Calculated properties

## [Mn(NH3)(OH)(H2O)4]²⁺(aq), octahedral, quintet
B3LYP-D4/C-PCM with no outer waters results
Mn–N distance to coordinated ammonia: 2.046 Å
manganese–hydroxide bond length: 1.802 Å
minimum Mn–O(H2O) bond distance: 2.035 Å
longest Mn–water bond distance: 2.239 Å